Simulation summary

| formula | space group | case | functional | isotropic ¹³C hyperfine coupling constant [MHz] | anisotropic ¹³C HFC A_aniso (A∥ = A_iso + 2A_aniso) [MHz] | spin-up minus spin-down electron count in the atom's Voronoi cell [electrons] |
|---|---|---|---|---|---|---|
| C | Fd-3m | interstitial H (H_i), charge 0, spin 1/2, about D3d symmetry, nucleus: C with 4 C at 1.52 to 1.54 Å, 3.68 Å from the atom with the most spin, mean of 6 alike | PBEsol on HSE06 geometries | 9.33 | 0.84 | 0.007 |
| 4H-SiC | P63mc | Cl replacing C (Cl_C), 4H polytype, charge +2, spin 1/2, on the hexagonal site of C, about Cs symmetry, nucleus: C with 4 Si at 1.88 to 1.89 Å, 4.38 Å from the atom with the most spin, mean of 3 alike | PBEsol on HSE06 geometries | 22.7 | 1.07 | 0.013 |